First-principles data

| formula | system | theory | remark | result |
|---|---|---|---|---|
| Si-N bond breaking by F⁻(aq) in SiCN modeled as a Si(OH)3-NHSi(CH3)3 cluster | 3 further explicit waters, etchant at 1 mol/L, associative path | r2SCAN-D4/SMD//B3LYP-D4 | this method missed its lab check; the change with temperature is unreliable; ωB97M-V's Si-N barriers are far below those from measured etch rates | log10 of the Eyring rate per bond in s⁻¹ (80 °C, 1 mol/L of etchant) 3.0 |
| hydrolysis of SiF3–OSiH3 (a cluster mimicking SiO2) at the Si–O bond promoted by NH3(aq) | 3 further explicit waters, etchant at 1 mol/L, associative path | r2SCAN-D4/SMD//B3LYP-D4 | this method missed its lab check; the change with temperature is unreliable | log10 of the Eyring rate per bond in s⁻¹ (80 °C, 1 mol/L of etchant) 5.8 |
| aqueous-phase attack of the H2PO4⁻ ion that cleaves the Si–N bond of Si(NH2)2F-NHSiH3 (a cluster representing silicon nitride) | 3 further explicit waters, etchant at 1 mol/L, associative path | LC-ωPBE-D3(BJ)/SMD//B3LYP-D4 | this method missed its lab check; the change with temperature is unreliable; probably overstates the barrier, as another protonated group would leave first; rough, as its top isn't a saddle; ωB97M-V's Si-N barriers are far below those from measured etch rates | log10 of the Eyring rate per bond in s⁻¹ (80 °C, 1 mol/L of etchant) 4.9; log10 of the Eyring rate per bond in s⁻¹ (160 °C, 1 mol/L of etchant) 6.7 |
| aqueous cleavage of the Y-O bond of Y(OH)2(H2O)-OSi(OH)3 (a cluster model of a silicate of Y) by acid hydrolysis with H3O⁺ | 3 further explicit waters, etchant at 1 mol/L, hydrolysis | PBE0-D3(BJ)/SMD//B3LYP-D4 | this method missed its lab check; the change with temperature is unreliable; the metal has fewer neighbors than in many solids, so may react far more easily than its film; the metal may hold too few waters; ωB97M-V's barriers on metals are below measured ones; forms with a further bridge, which can be much lower, were left out | log10 of the Eyring rate per bond in s⁻¹ (80 °C, 1 mol/L of etchant) 7.6; log10 of the Eyring rate per bond in s⁻¹ (160 °C, 1 mol/L of etchant) 8.4 |
| aqueous-phase Si–Ge bond scission in the SiGe cluster model SiH2(GeH3)-GeH3 by HF in the presence of acetic acid | 3 further explicit waters, etchant at 1 mol/L, its parts already together, associative path | r2SCAN-D4/SMD//B3LYP-D4 | this method missed its lab check; the change with temperature is unreliable; ωB97M-V's barriers for Ge and SiGe are far above those from measured etch rates | log10 of the Eyring rate per bond in s⁻¹ (80 °C, 1 mol/L of preassociated etchant) -2.6 |
| aqueous oxidation of the Si-H bond of Si-H at a corner of a ten-atom cage cut from silicon and capped with H, as on a (111) face (a cluster model of silicon) by HO2⁻ | 3 further explicit waters, etchant at 1 mol/L, multistep oxidation | r2SCAN-D4/SMD//B3LYP-D4 | this method missed its lab check; the change with temperature is unreliable | log10 of the Eyring rate per bond in s⁻¹ (80 °C, 1 mol/L of etchant) 5.7 |
| the aqueous oxidation of the Si-Si bond of Si(GeH3)2(OH)-SiH3 (a cluster model of SiGe) by peracetic acid | 3 further explicit waters, etchant at 1 mol/L, multistep oxidation | LC-ωPBE-D3(BJ)/SMD//B3LYP-D4 | this method missed its lab check; the change with temperature is unreliable | log10 of the Eyring rate per bond in s⁻¹ (80 °C, 1 mol/L of etchant) -5.0 |
| aqueous cleavage of the Si-O bond of Si(OH)3-OAl(OH)3⁻ (a cluster model of a silicate of Al) by acid hydrolysis with H3O⁺ | 3 further explicit waters, etchant at 1 mol/L, associative path | PBE0-D3(BJ)/SMD//B3LYP-D4 | this method missed its lab check; the change with temperature is unreliable; the metal has fewer neighbors than in many solids, so may react far more easily than its film; the metal may hold too few waters; forms with a further bridge, which can be much lower, were left out | log10 of the Eyring rate per bond in s⁻¹ (80 °C, 1 mol/L of etchant) -0.1; log10 of the Eyring rate per bond in s⁻¹ (160 °C, 1 mol/L of etchant) 2.1 |
| the aqueous cleavage of the Si-C bond of Si(OH)3-CH2NH2 (a cluster model of a low-k film, as made or after a plasma) by F⁻ | 3 further explicit waters, etchant at 1 mol/L, associative path | DLPNO-CCSD(T)/CBS//B3LYP-D4 plus ωB97M-V/SMD solvation | this method missed its lab check; the change with temperature is unreliable | log10 of the Eyring rate per bond in s⁻¹ (80 °C, 1 mol/L of etchant) -5.5 |
| the aqueous cleavage of the Si-C bond of Si(CH2SiH3)F2-CH2SiH3 (a cluster model of SiC or SiCO) by F⁻ | 3 further explicit waters, etchant at 1 mol/L, associative path | ωB97M-V/C-PCM//B3LYP-D4 | this method missed its lab check; the change with temperature is unreliable; B3LYP-D4 and ωB97M-V disagree, so the saddle may be misplaced | log10 of the Eyring rate per bond in s⁻¹ (80 °C, 1 mol/L of etchant) -11.3 |
| the aqueous cleavage of the Si-N bond of Si(NH2)3-NHCH3 (a cluster model of SiCN) by HF2⁻ | 3 further explicit waters, etchant at 1 mol/L, associative path | PBE0-D3(BJ)/SMD//B3LYP-D4 | this method missed its lab check; the change with temperature is unreliable; ωB97M-V's Si-N barriers are far below those from measured etch rates | log10 of the Eyring rate per bond in s⁻¹ (80 °C, 1 mol/L of etchant) 6.6 |
| the aqueous cleavage of the Si-Sn bond of SiH3-SnH3 (a cluster model of SiGeSn) by F⁻ | 3 further explicit waters, etchant at 1 mol/L, associative path | PBE0-D3(BJ)/SMD//B3LYP-D4 | this method missed its lab check; the change with temperature is unreliable | log10 of the Eyring rate per bond in s⁻¹ (80 °C, 1 mol/L of etchant) 1.7 |
| the aqueous cleavage of the Si-N bond of Si(NH2)3-N(SiH3)2 (a cluster model of silicon nitride) by water (helped by ethylenediamine) | 3 further explicit waters, etchant at 1 mol/L, associative path | PBE0-D3(BJ)/SMD//B3LYP-D4 | this method missed its lab check; the change with temperature is unreliable; probably overstates the barrier, as another protonated group would leave first; ωB97M-V's Si-N barriers are far below those from measured etch rates | log10 of the Eyring rate per bond in s⁻¹ (80 °C, 1 mol/L of etchant) 0.8 |
| aqueous-phase reaction of HF, aided by H3O⁺, with the silicon nitride model compound Si(NHSiH3)2(NH2)-NH2 to break the Si–N bond | 3 further explicit waters, etchant at 1 mol/L, its parts already together, associative path | r2SCAN-D4/SMD//B3LYP-D4 | this method missed its lab check; the change with temperature is unreliable; rough, as its top isn't a saddle; ωB97M-V's Si-N barriers are far below those from measured etch rates | log10 of the Eyring rate per bond in s⁻¹ (80 °C, 1 mol/L of preassociated etchant) 6.8 |
| hydrolysis of In(OH)2(H2O)–OIn(OH)2(H2O) (a cluster mimicking In2O3) at the In–O bond promoted by NH3(aq) | 3 further explicit waters, etchant at 1 mol/L, hydrolysis | LC-ωPBE-D3(BJ)/SMD//B3LYP-D4 | this method missed its lab check; the change with temperature is unreliable; the metal has fewer neighbors than in many solids, so may react far more easily than its film; the metal may hold too few waters; ωB97M-V's barriers on metals are below measured ones; forms with a further bridge, which can be much lower, were left out | log10 of the Eyring rate per bond in s⁻¹ (80 °C, 1 mol/L of etchant) 7.4 |
| Si–N bond cleavage in SiH3-NHSiH3 (H-rich nitride or polysilazane model cluster) via acidic hydrolysis with aqueous H3O⁺ | 3 further explicit waters, etchant at 1 mol/L, associative path | PBE0-D3(BJ)/SMD//B3LYP-D4 | this method missed its lab check; the change with temperature is unreliable; rough, as its top isn't a saddle; ωB97M-V's Si-N barriers are far below those from measured etch rates | log10 of the Eyring rate per bond in s⁻¹ (80 °C, 1 mol/L of etchant) 6.0; log10 of the Eyring rate per bond in s⁻¹ (160 °C, 1 mol/L of etchant) 5.9 |